Calculated properties

RuPt (P4/mmm) by r²SCAN -> polycrystalline transverse sound velocity 3.075 km/s, elastic-constant Debye temperature T<sub>D</sub> 419.1 K
rhombohedral ZnSiN<sub>2</sub> (R3m), +2.25% shear strain between [1-100] and [0001] by DD-r²SCANH -> calculated band gap 2.38 eV
monoclinic Y<sub>3</sub>Sc<sub>2</sub>AlN<sub>6</sub> (C2/m) by r²SCAN -> average volume per atom 12.6 Å³ per atom
tetragonal TiRh<sub>4</sub>Zn<sub>2</sub>Al (P4/mmm) by LDA+SOC -> calculated band gap 0.00 eV
monoclinic AlVO<sub>4</sub> (C2/m) by r²SCAN+rVV10 -> enthalpy of formation -2.89 eV atom⁻¹
MgGa2Ge (P4/mmm) by r²SCAN (remark: doubtful: it relaxed to a cell whose proportions differ from the given one's by over 8%) -> lowest optical phonon frequency at Γ (imaginary shown as negative) -82.54 cm^-1
Mg2CoAg (P4/mmm) by r²SCAN (remark: doubtful: a missing or small moment may come from starting with too little spin, or none) -> N(E) within ~0.2 eV of E<sub>F</sub> 0.441 states/eV per atom, average v<sub>F</sub> 4.960 10⁵ m/s, G<sub>Hill</sub> 45.69 GPa, Young's modulus (Voigt–Reuss–Hill average) 116.5 GPa, second-order elastic constant C<sub>11</sub> 135.7 GPa, second-order elastic constant C<sub>12</sub> 62.63 GPa
tetragonal Ag<sub>2</sub>CdI<sub>4</sub> (I-42m) by PET-OMat-S (machine-learned potential) -> average volume per atom 40.5 Å³ per atom
RbK₂TlBr₄ (P2/m, #10), biaxially strained by +1.2% in the (001) plane by GGA-PBEsol -> average volume per atom 36.7 Å³ per atom
trigonal Sn<sub>5</sub>PbTe<sub>6</sub> (P-31m) by r²SCAN -> enthalpy of formation -0.24 eV atom⁻¹
monoclinic MgGa<sub>4</sub>O<sub>7</sub> (C2/c) by r²SCAN -> reciprocal of the direction-averaged inverse hole effective mass 1.387 mₑ
tetragonal MgIr<sub>4</sub>Zn<sub>2</sub>Ga (P4/mmm) by GGA-PBEsol -> second-order elastic constant C<sub>33</sub> 294.1 GPa, second-order elastic constant C<sub>44</sub> 128.1 GPa, Poisson's ratio ν<sub>H</sub> in the Hill approximation 0.303, longitudinal wave speed c<sub>L</sub> in a polycrystal 4.796 km/s, polycrystalline transverse sound velocity 2.549 km/s, elastic-constant Debye temperature T<sub>D</sub> 354.3 K